Compound	Space group	Case	Theory	Remark	Surface energy [J/m2]
(100)-oriented tetragonal GaAgMg₂S₄ surface	I4̄2m, #121	slab thickness = 11.4 Å	DFT-PBEsol	-	0.87
(110)-oriented orthorhombic Hg₂CdSe₂Te surface	Cmc2₁, #36	slab thickness = 6.6 Å	Stillinger-Weber (force field)	-	0.57
FrAsSe3	P21	(100) surface, 19.8 Å film	DFT (r2SCAN)	-	0.32
(001)-oriented orthorhombic CuNaF₃ surface	Pnma, #62	slab thickness = 5.4 Å	DFT-PBEsol	-	0.34
PdZn5	P-62m	(10-10) surface, 8.2 Å film	DFT (r2SCAN)	-	1.03
(100)-oriented orthorhombic InAgSe₂ surface	-	slab thickness = 14.6 Å	PET-OMat-S+D3(BJ) (machine-learned potential)	-	0.42
(110)-oriented cubic AlCuNiNb surface	F4̄3m, #216	slab thickness = 10.6 Å	DFT (r2SCAN)	-	1.95
(110)-oriented orthorhombic CuSc₂Y surface	Cmcm, #63	slab thickness = 4.2 Å	mBEEF	doubtful: it includes the strain energy of another functional's geometry	1.27